First-principles data

WC run on Sr6Cu5AgZn6 [P-6] (remark: doubtful: it includes the strain energy of another functional's geometry) finished: formation energy referenced to the P-62m phases of SrAgZn and SrCuZn = 1.502 meV per atom